{"compound": "amorphous Si3N4 with 4.3 NH2 and 4.3 NH per 100 Å² of surface", "system": "reaction Ru(tmm)(CO)3 → Ru(tmm)(CO)2* + CO (Ru(tmm)(CO)3 = tricarbonyl(trimethylenemethane)ruthenium) at a full inhibitor layer of butanoic acid (bound by nPrCOOH + NH2* → C4H7O2* + NH3; 4.3 per nm²), less one molecule per cell,, 1.16 nm² supercell, gas pressure 10 Pa", "method": "transition-state theory on ωB97M-V//r²SCAN+rVV10", "remark": "not checked against measurements; its edge-sharing tetrahedra may be unusually reactive; one patch of a glass that a learned potential made; the slab has a lower form; with estimated vibrations", "base-10 logarithm of the per-site net rate in s⁻¹ at 150 °C, assuming no competing reactions": -17.1, "base-10 logarithm of the per-site net rate in s⁻¹ at 250 °C, assuming no competing reactions": -13.9, "base-10 logarithm of the per-site net rate in s⁻¹ at 350 °C, assuming no competing reactions": -11.7}
{"compound": "aluminium", "space_group": "Fm-3m", "system": "substitutional vanadium dopant", "method": "RPBE", "remark": "it's magnetic in only some functionals", "local magnetic moment of the V defect atom, positive when parallel to the cell's total moment [Bohr magnetons]": 0.00}
{"compound": "Co native oxide surface model: wurtzite CoO(0001), 5.7 OH/nm², all bridging", "system": "reaction HfCl4 → HfCl3* + Cl* at a full inhibitor layer of aniline (bound by aniline + OH* → C6H6N* + H2O; 3.6 per nm²), 1.40 nm² supercell, gas pressure 10 Pa", "method": "transition-state theory on r²SCAN+rVV10", "remark": "not checked against measurements; from a constrained structure, not a true saddle; other bonds change too; the constraint may raise the top; with estimated vibrations", "log10 of the reverse rate constant in s⁻¹ at 250 °C": 3.3}
{"compound": "diamond (carbon)", "system": "substitutional tin dopant (Sn(C)), neutral defects at 1e20 cm⁻³", "method": "HSE06 (partly with r²SCAN force constants) + T-matrix and Boltzmann transport", "remark": "the same calculation in r2SCAN missed its lab check; from a small supercell, whose images affect the defect strongly", "mode-averaged phonon-defect scattering rate at ν = 4 THz [ns⁻¹]": 8.4, "mode-averaged phonon-defect scattering rate at ν = 6 THz [ns⁻¹]": 630, "mode-averaged phonon-defect scattering rate at ν = 8 THz [ns⁻¹]": 210, "mode-averaged phonon-defect scattering rate at ν = 12 THz [ns⁻¹]": 69, "mode-averaged phonon-defect scattering rate at ν = 16 THz [ns⁻¹]": 110, "mode-averaged phonon-defect scattering rate at ν = 24 THz [ns⁻¹]": 110}
{"compound": "wurtzite AlN with 16.7% Ca and 8.33% Ta on the cation sublattice", "system": "cell and ions relaxed to zero stress, one Al36Ca8Ta4N48 SQS cell, single ferroelectric domain", "method": "r²SCAN+rVV10", "remark": "not checked against measurements", "stiffness coefficient C11 [GPa]": 289, "stiffness coefficient C12 [GPa]": 126, "stiffness coefficient C13 [GPa]": 113, "stiffness coefficient C33 [GPa]": 250, "stiffness coefficient C44 [GPa]": 83}
{"compound": "amorphous In-Ga-Zn oxide (In:Ga:Zn = 2:1:1)", "system": "O atom (bonded to 1 Ga and 2 Zn; 3.41 Å from the defect) at an O vacancy (charge 0; the missing O was bonded to 1 In and 2 Ga; nearest metals In at 1.5 Å, Ga at 1.7 Å, Ga at 2.8 Å, Zn at 3.2 Å and Zn at 3.3 Å)", "method": "r2SCAN", "remark": "not checked against measurements; a learned potential made the glass; with the core hole its sign may differ", "O 1s binding energy shift in the initial-state approximation, relative to the O mean in the pristine film [eV]": -0.58, "initial-state O 1s core-level binding energy shift relative to the same atom in the defect-free structure [eV]": -0.06}
{"compound": "wurtzite-type Ga0.75Sc0.25N with indium substituted on 4.17% of the cation sites", "system": "0 GPa, Ga34Sc12In2N48 quasirandom supercell, single configuration", "method": "r2SCAN", "remark": "not checked against measurements", "thickness coupling coefficient kt² [%]": 6.5}
{"compound": "the gas-phase reaction SiH3N(CH3)2 → SiH3NCH3 + CH3", "method": "a collision-limit estimate on ωB97M(2)//PBE0-D3(BJ) with Lindemann falloff", "remark": "not checked against measurements", "log10 of an upper bound on the rate constant in s⁻¹ at 300 °C, in 100 Pa of N2": -13.6}
{"compound": "bare C54-phase TiSi2(001)", "system": "surface Ti atom (bonded to 8 Si, and to S of the adsorbate; level with the adsorbate-free surface's top heavy atom) beside intact adsorbed MeSH, areal coverage of 0.64 per square nanometer", "method": "RPBE ΔSCF on r²SCAN+rVV10 geometries", "remark": "its lab check passed, but had no case like this; the thin slab distorts; the surface is metastable, as it has a lower form; its calibration, in a metal, may not carry over", "Ti 2p3/2 BE (vs. E_F, one-point calibration to experiment) [eV]": 453.86}
{"compound": "bare Mo(110)", "system": "reaction Mo(NtBu)2(NMe2)2 → Mo(NtBu)2(NMe2)* + NMe2* (Mo(NtBu)2(NMe2)2 = bis(tert-butylimido)bis(dimethylamido)molybdenum) at a full inhibitor layer of butanethiol (bound by BuSH → C4H9S* + ½ H2; 5.9 per nm²), 1.54 nm² cell, gas at 10 Pa", "method": "transition-state theory on r²SCAN+rVV10", "remark": "not checked against measurements; a surface atom is drawn up, over an unknown barrier; from a constrained structure, not a true saddle; its electronic state is in doubt; the final products' energy is unknown; the top may be a constrained point on the way into the layer; with estimated vibrations", "base-10 logarithm of the per-site net rate in s⁻¹ at 150 °C, assuming no competing reactions": -91.0, "base-10 logarithm of the per-site net rate in s⁻¹ at 250 °C, assuming no competing reactions": -74.9, "base-10 logarithm of the per-site net rate in s⁻¹ at 350 °C, assuming no competing reactions": -63.8}
{"compound": "alpha-quartz SiO2", "space_group": "P3221", "system": "interstitial Si, charge +3, spin 1/2, about C1 symmetry, nucleus: O with 3 Si at 1.72 to 1.78 Å, 1.78 Å from the atom with the most spin", "method": "r²SCAN on HSE06 geometries", "remark": "this charge is never the stable one; in a test radical the isotropic part was over 25% off the all-electron value", "¹⁷O hyperfine coupling (A_xx + A_yy + A_zz)/3 [MHz]": -61.9, "anisotropic ¹⁷O hyperfine coupling constant b (A∥ = a + 2b) [MHz]": -8.22}
{"compound": "Si• with Ge, O and Si back bonds near the interface of HfO2/SiO2 on Si0.75Ge0.25(001) coherently strained to Si", "system": "0.6 Å into the Si0.75Ge0.25 from interface 1, the upper (001) face of Si0.75Ge0.25 against SiO2, total charge 0, reaction: Si• + H2S → Si-SH + H", "method": "r²SCAN+rVV10", "remark": "one path at one site in one model; the released atom ends up bonded, not free; more than one step, with one saddle converged; not checked against measurements", "relative energy of the transition state (zero: separated neutral dangling bond and H2S gas molecule) [eV]": 0.67}
{"compound": "amorphous TiO2 surface with an OH density of 4.1 nm⁻²", "system": "bis(ethylcyclopentadienyl)ruthenium adsorbed on a full inhibitor layer of acetic acid (bound by AcOH + OH* → C2H3O2* + H2O; 4.1 per nm²), 1.46 nm² supercell, gas pressure 10 Pa", "method": "transition-state theory on optB88-vdW//r²SCAN+rVV10", "remark": "not checked against measurements; one patch of a glass that a learned potential made; with estimated vibrations", "common logarithm of the fraction of sites occupied by the intact molecule at equilibrium at 250 °C, disregarding reactions": -3.0}
{"compound": "the gas-phase reaction Al(CH3CH(CH2)CH3)2(N(CH3)2) → Al(CH3CH(CH2)CH3)(CH3CHCH2)(N(CH3)2) + CH3", "method": "CCSD(T)//PBE0-D3(BJ)", "remark": "not checked against measurements", "enthalpy change for the reaction at 298 K [kJ/mol]": 337.1}
{"compound": "B4-type GaN with 16.7% of its cation sites occupied by Sc, columnar dopant ordering along the c axis", "system": "supercell of Ga40Sc8N48, σ_ij = 0 for all components", "method": "r²SCAN+rVV10", "remark": "not checked against measurements", "thickness coupling coefficient kt² [%]": 4.3}
{"compound": "baddeleyite-type hafnium(IV) oxide", "system": "yttrium–carbon defect pair (Y(Hf)–C(O)), charge 0, at a 3-fold site of O, C1 symmetry, local vibrational mode: the only one", "method": "r2SCAN", "fraction of the mode's kinetic energy localized on the defect's C atom": 0.72, "squared amplitude of the normalised mass-weighted eigenvector on one O atom at a distance of 1.48 Å from the defect C": 0.21}
{"compound": "amorphous indium gallium zinc oxide with an atomic ratio of In:Ga:Zn = 2:2:1", "system": "O atom (bonded to 3 Ga; 3.59 Å from the defect) at interstitial H (charge -1; as a hydroxyl; nearest metals Zn at 2.5 Å, Ga at 2.5 Å, In at 2.7 Å, Ga at 2.8 Å and Ga at 2.8 Å)", "method": "r2SCAN", "remark": "such values missed their lab check; a learned potential made the glass; metals trap two of the electrons, and in HSE06 such forms are almost never as stable as charge +1", "oxygen-17 quadrupolar coupling C_Q [MHz]": 5.08, "electric field gradient asymmetry parameter": 0.07}
{"compound": "gas-phase dissociative ionization e⁻ + BMe3(PH3) → BMe2(PH3) + CH3⁺ + 2 e⁻", "method": "PBE0-D3(BJ)//ωB97X-D3(BJ)", "remark": "not checked against measurements", "thermochemical onset at 0 K [eV]": 13.38}
{"compound": "decomposition SiF4* → SiF3* + F* over Si-terminated IrSi(011), indexed with b < a < c", "method": "rev-vdW-DF2", "length of the breaking Si-F bond in the transition state [Å]": 1.70, "transition-state imaginary-mode wavenumber with immobile slab atoms, sign dropped [cm^-1]": 121, "transition-state net Bader charge of the adsorbate [e]": -0.34, "ZPE correction to the forward barrier [eV]": -0.03}
{"compound": "180° domain wall on (100) in ferroelectric orthorhombic Pca2_1 Hf0.5Zr0.5O2 with Y substituted for Hf at the wall", "system": "with the tetragonal pattern reversed and the polar layers in register, cations ordered in planes that alternate along c, charge -1, defect at (0, 0, 0) of the non-polar parent's cell, one defect per 51 Å² of wall, wall moving with oxygen crossing the cation plane", "method": "r²SCAN+rVV10", "remark": "not checked against measurements", "ΔE‡ for motion of the undefected domain wall, same area of wall [eV]": 0.112}
{"compound": "Σ83 (735)[11-2] symmetric tilt grain boundary in rock-salt MgO", "method": "r2SCAN", "remark": "not checked against measurements", "Griffith work of fracture to the crystal's plain, relaxed surfaces [J m-2]": 3.96, "bulk cleavage energy on the grain boundary planes [J m-2]": 6.56}
{"compound": "amorphous In-Ga-Zn oxide (In:Ga:Zn = 1:1:2)", "system": "O atom (bonded to 1 In and 2 Zn; to 1 In and 3 Zn without the defect; 2.52 Å from the defect) at an O vacancy holding one H (charge +1; as H on metal; the missing O was bonded to 2 In and 2 Zn; nearest metals In at 1.9 Å, Zn at 2.5 Å, In at 2.6 Å, Zn at 3.0 Å and Zn at 3.4 Å)", "method": "r2SCAN", "remark": "such values missed their lab check; a learned potential made the glass", "oxygen-17 quadrupolar coupling C_Q [MHz]": 3.79, "electric field gradient asymmetry parameter": 0.71}
{"compound": "gas-phase reaction MoCpMe(CO)3 + SiH4 → MoCpH(CO)3 + SiH3Me", "method": "ωB97M-V//PBE0-D3(BJ)", "remark": "not checked against measurements; oxidative addition wasn't searched", "enthalpy of activation, ΔH‡, at T = 298 K for a single step, with separated reactants as the zero of enthalpy [kJ/mol]": 198.5, "apparent Gibbs free energy barrier of the single step at 298 K and 1 bar, relative to infinitely separated reactants [kJ/mol]": 242, "apparent Gibbs free energy barrier of the single step at 500 K and 1 bar, relative to infinitely separated reactants [kJ/mol]": 273, "apparent Gibbs free energy barrier of the single step at 700 K and 1 bar, relative to infinitely separated reactants [kJ/mol]": 304}
{"compound": "SiClCH3* → CH3* + SiCl* on Si-terminated RhSi(011) (MnP type, lattice parameters b < a < c)", "method": "RPBE//rev-vdW-DF2", "remark": "not checked against measurements", "ΔE_rxn (species adsorbed separately) [eV]": -0.14}